{"compound": "MnAl6", "space_group": "Cmcm", "system": "substitutional Re impurity at the Mn site (Re_Mn), sublattice concentration 1/4", "method": "r2SCAN+rVV10", "DOS within ~0.4 eV of E_F [states/eV per atom]": 0.294}
{"compound": "Sc3TaCo4", "space_group": "P4/mmm", "method": "r2SCAN meta-GGA", "DOS within ~0.4 eV of E_F [states/eV per atom]": 0.434, "spin polarization around the Fermi energy [%]": 55.04, "maximum spin magnetic moment on a single atom [μ_B]": 1.270}
{"compound": "TiMoSe4", "space_group": "Cm", "system": "neutral Mo on the Ti site (Mo_Ti), 36-atom simulation cell", "method": "HSE06+D3(BJ)", "DOS within ~0.4 eV of E_F [states/eV per atom]": 0.320}
{"compound": "LaRuIn5", "space_group": "P4/mmm", "system": "neutral La vacancy, 28-atom cell", "method": "HSE06 hybrid DFT", "DOS within ~0.4 eV of E_F [states/eV per atom]": 0.437}